Simulation summary

r²SCAN on r²SCAN+rVV10 geometries predicts that a W atom (in F5H5HfN3W; bonded to N and 5 F) of the adsorbed product of the step Hf-N-H* + WF6 → Hf-N-WF5* + HF (earlier: HfCl4 binds at N-H and loses Cl as HCl, then NH3 replaces the grafted group's Cl with NH2, releasing HCl (three times)) on β-Si3N4(0001) with 6.0 NH2 and 6.0 NH per nm² (coverage 0.67 per nm²) (remark: the product may have lower forms) has a Bader effective charge of tungsten in the ground state of 3.02 e.

DFT-r2SCAN gives P_Si substitutional defect at the coincidence-site interface of tetragonal-phase MoSi2(110) and Ti-terminated TiN(111) (substituting on the most compressed Si site, one solute atom per 0.71 nm², matched at 4:9 surface cells, rotated by 0.1°, TiN strained by 0.9% and 0.6%) (remark: not checked against measurements; an idealized interface, with no sites tried inside the TiN) an E_seg vs. substitutional solute in bulk MoSi2 (E_seg < 0: segregation favored) of -0.58 eV.

DFT-HSE06 gives C on O's site next to Ge on Si's site in α-quartz SiO2 (space group P3221) (charge 0, spin 1, about C1 symmetry, nucleus: O with 1 Si at 1.61 Å and 1 Ge at 1.74 Å, 2.96 Å from the atom with the most spin) a ¹⁷O Fermi contact term of -8.07 MHz, an A_dip(¹⁷O) (A∥ = A_iso + 2A_dip) of -2.63 MHz, an e²qQ/h for ¹⁷O of -6.42 MHz, an asymmetry parameter of the electric-field-gradient (EFG) tensor of 0.37, a spin density integrated over the atom's Voronoi cell of 0.032 electrons and a N_s↑ − N_s↓ in the atom's PAW sphere of 0.002 electrons.

scalar-relativistic MP2 predicts that an isolated pair of neutral Zr and Pt atoms (lowest electronic state found, head-on collision, by centre-of-mass energy) (remark: not checked against measurements; lacks spin-orbit coupling, which matters here; far from CCSD(T), as second order isn't enough) has a distance of closest approach r_0 at E = 1 eV of 1.704 angstrom, a distance of closest approach r_0 at E = 3 eV of 1.664 angstrom and a distance of closest approach r_0 at E = 10 eV of 1.561 angstrom.

rev-vdW-DF2//r²SCAN+rVV10 predicts that the reaction HCl(g) → HCl(surface, split or whole) on initially bare (110)-oriented InP after a surface uptake of 2.0 × 10¹⁴ HCl/cm² (periodic surface cell, 1.47 nm² in area) (remark: r2SCAN+rVV10 missed its lab check on metals) has an avg. reaction energy, zero to current coverage of -1.47 eV and an average reaction energy from 0.7 per nm² to this coverage of -1.52 eV.

ωB97M-V//ωB97X-D3(BJ) gives the gas-phase dissociative electron attachment e⁻ + CoF4 → CoF3 + F⁻ (remark: not checked against measurements) an E_th (thermochemical, 0 K) of -1.83 eV.

harmonic transition-state theory on rev-vdW-DF2 predicts that Ta(CH3CH(CH2)CH3)I4(ad) → TaI4(ad) + CH3CH(CH2)CH3(ad) on Al3Ta(110) (Al-terminated) (remark: this method missed its lab check on barriers) has a 200 °C forward rate constant, log10(k/s⁻¹) of 10.7, a 300 °C forward rate constant, log10(k/s⁻¹) of 11.0, a 400 °C forward rate constant, log10(k/s⁻¹) of 11.2 and a 300 °C reverse rate constant per site at unit coverages, log10(k/s⁻¹) of 0.6.

r²SCAN+rVV10 gives initially bare C-type (bixbyite) In2O3(111) after HCl adsorption to a surface coverage of 0.6 per square nanometer (periodic surface cell, 1.78 nm² in area) (remark: from a provisional projection) a bond-averaged Cl-In ICOHP for added Cl atoms with In coordination number 2 of -2.63 eV and a mean ICOBI per Cl–In bond, added Cl with 2 In neighbours of 0.37.

DFT-HSE06 gives interstitial hydrogen in amorphous indium gallium zinc oxide (In:Ga:Zn = 3:1:1) (168-atom supercell, sample 3, E_F at the CBM, referenced to ½H2) (remark: a learned potential made the glass; the activation energy is too high, to judge by measurements; corrected for the glass's own relaxation) an E_form,min + E_mig (long-range), charge +1 of 0.07 eV.

RPBE ΔSCF on r²SCAN+rVV10 geometries gives a Br atom (bonded to 3 F) of gaseous bromine trifluoride (BrF3) (in the isolated-molecule limit) an E_B(Br 3d5/2) (E_vac = 0, calibrated to one experimental line) of 81.77 eV and a chemical shift ΔE_b of the bromine 3d5/2 binding energy relative to bromine bonded to hydrogen in HBr vapour of 4.41 eV.

HSE06 on r²SCAN geometries gives an O atom (bonded to 2 Ga and 2 Zn; to 2 Ga and 1 Zn without the defect; 2.93 Å from the defect) at an O vacancy (charge 0; the missing O was bonded to 1 In, 1 Ga and 1 Zn; nearest metals Ga at 1.4 Å, Zn at 1.5 Å, In at 2.8 Å, Ga at 3.3 Å and Zn at 3.5 Å) in amorphous In-Ga-Zn oxide (In:Ga:Zn = 1:1:4) (remark: such values missed their lab check; a learned potential made the glass) a NQCC C_Q for ¹⁷O of 3.40 MHz.

DFT-r2SCAN gives the fcc Cu(111) / 4 atomic planes of fcc Ir(111) / fcc Cu(111) junction (stacking sequence from the bottom, 13:12:13 surface-cell match, coherency strain at most 2.1%, relative azimuthal rotation of close-packed rows between neighbours 16° then 16°, untwinned leads of identical orientation) (remark: this method missed its lab check; an idealized interface) an interfacial adhesion energy between the Ir and the upper Cu of 3.33 J/m².

RPBE-D3//r²SCAN+rVV10 gives the WCl5/α-Al2O3(0001) adsorption system, bare surface (coverage 0.73 per nm², reacted: split into WCl4 (on Al and O) and Cl (on Al), 1 W-Cl bond opened) (remark: not checked against measurements; other products may be lower) a reactive adsorption energy E_ads vs. gas-phase adsorbate (more negative = stronger binding) of -3.40 eV.

optB86b-vdW gives the PtS2/PtS2 bilayer in AbC CbA registry with the top layer rotated in plane by 180° (out-of-plane pressure of 2 GPa, stacking labeled bottom to top, anions in uppercase) (remark: not checked against measurements; sensitive to the choice of valence shells) an energy (enthalpy) with respect to AbC AcB stacking of 217.73 meV per unit cell and an interlayer spacing d (between the facing atomic planes) of 3.379 angstrom.

r²SCAN-D4/SMD//B3LYP-D4 predicts that the aqueous reaction Si(OSiH3)2(NH2)-NHSiH3 + H3O⁺ (acid hydrolysis of the Si-N bond, silicon oxynitride cluster model) (associative attack at 1 molar etchant, with 3 more water molecules included explicitly) (remark: this method missed its lab check; the change with temperature is unreliable; ωB97M-V's Si-N barriers are far below those from measured etch rates) has a base-10 logarithm of the per-bond Eyring rate in s⁻¹ at 80 °C and an etchant concentration of 1 mol L⁻¹ of 7.4 and a base-10 logarithm of the per-bond Eyring rate in s⁻¹ at 160 °C and an etchant concentration of 1 mol L⁻¹ of 6.4.

ωB97M-V/SMD//B3LYP-D4 with no outer waters gives the complexation reaction [NbCl5(H2O)] + Cl⁻ ⇌ [NbCl6]⁻ + H2O in aqueous solution (remark: this method missed its lab check; the method's mean absolute error on like measurements is 8.1 log units) a log stability constant (log₁₀ K) at 25 °C of 10.4 and a standard Gibbs energy of reaction (Δ_rG°) at 25 °C of -59.3 kJ/mol.